DFT-HSE06 gives Au2In2TeSe3 [C2] an enthalpy of formation of -0.4 eV atom⁻¹.
DFT-r2SCAN predicts that CuSbS [Pmn2_1] has an enthalpy of formation of -0.1 eV atom⁻¹.
DFT-r2SCAN gives TiTaMoRu3 [P3m1] an enthalpy of formation of -0.3 eV atom⁻¹.
optB86b-vdW predicts that Y2FeZnC [P4/mmm] has an enthalpy of formation of -0.4 eV atom⁻¹.
PET-OMat-S (machine-learned potential) gives ScCu2Ga3 [P6/mmm] an enthalpy of formation of -0.2 eV atom⁻¹.
WC gives YPd2Ge2 [I4/mmm] an enthalpy of formation of -0.9 eV atom⁻¹.
MS-PBEl predicts that GaAlAsSb [P3m1] has an enthalpy of formation of -0.3 eV atom⁻¹.
DFT-HSE06 gives Li2RuZnC6N6 [Fm-3m] an enthalpy of formation of 0.0 eV atom⁻¹.
PET-OMat-S (machine-learned potential) predicts that AgHg2BTe4 [I-4] has an enthalpy of formation of 0.0 eV atom⁻¹.
SOGGA gives Y3PdZn2 [P-3m1] an enthalpy of formation of -0.5 eV atom⁻¹.
PET-OMat-S (machine-learned potential) predicts that MgHgZn2Te4 [P3m1] has an enthalpy of formation of -0.5 eV atom⁻¹.
DFT (LDA) predicts that Y2InSn [Amm2] (remark: doubtful: it includes the strain energy of another functional's geometry) has an enthalpy of formation of -0.7 eV atom⁻¹.
DFT-r2SCAN gives WRu3 [Pmm2] an enthalpy of formation of 0.0 eV atom⁻¹.
DFT-PBEsol predicts that TiTa2Ru5Al2 [P4/mmm] has an enthalpy of formation of -0.6 eV atom⁻¹.
DFT-HSE06 gives Hf4AgZn [P4/mmm] (remark: doubtful: it includes the strain energy of another functional's geometry) an enthalpy of formation of -0.1 eV atom⁻¹.
PET-OMat-S (machine-learned potential) gives EuMn2P2 [P-3m1] an enthalpy of formation of -0.8 eV atom⁻¹.
MACE-MPA-0+D3(BJ) (machine-learned potential) gives K5AuO2Se [P4/mmm] an enthalpy of formation of -1.2 eV atom⁻¹.
DFT (LDA) predicts that NiSi2 [Pnnm] (remark: doubtful: it includes the strain energy of another functional's geometry) has an enthalpy of formation of -0.3 eV atom⁻¹. Measurements on NiSi2 (Fm-3m) find a formation enthalpy of -87 kJ/mol.
DFT-r2SCAN gives CdZn4Se2Te3 [R3m] an enthalpy of formation of -0.6 eV atom⁻¹.
DFT-r2SCAN gives Ti2V2CN3 [Imm2] an enthalpy of formation of -1.4 eV atom⁻¹.
AM05 gives RbLiMoO4 [I-4] an enthalpy of formation of -2.2 eV atom⁻¹.
DFT-PBEsol gives BaSr5Si2O10 [Fmm2] an enthalpy of formation of -3.0 eV atom⁻¹.
DFT-HSE06 predicts that AuAgPb4 [P4/mmm] has an enthalpy of formation of 0.0 eV atom⁻¹.
PET-OMat-S (machine-learned potential) predicts that Y2ScCu [P4mm] has an enthalpy of formation of -0.1 eV atom⁻¹.
PET-OMat-S (machine-learned potential) predicts that RuPtGa2 [P4/mmm] has an enthalpy of formation of -0.5 eV atom⁻¹.
PET-OMAD-S (machine-learned potential) gives ordered Sc0.8In0.2N [I4/m] an enthalpy of formation of -1.6 eV atom⁻¹.
PET-MAD-S 1.6 (machine-learned potential) predicts that ZnHg2Te3 [I-4m2] has an enthalpy of formation of -0.3 eV atom⁻¹.
DFT-HSE06 gives CaPtGa6 [P4/mmm] (remark: doubtful: it includes the strain energy of another functional's geometry) an enthalpy of formation of -0.5 eV atom⁻¹.
DFT (LDA) gives BeZnSnSiAs4 [I-4] an enthalpy of formation of -0.2 eV atom⁻¹.
mBEEF gives Ba2CaCdC4O12 [Pm] an enthalpy of formation of -2.3 eV atom⁻¹.
DFT-r2SCAN predicts that Li2CdSnTeSe3 [Cm] has an enthalpy of formation of -0.9 eV atom⁻¹.
DFT-r2SCAN gives Sc2ZrZn [P4/mmm] an enthalpy of formation of -0.2 eV atom⁻¹.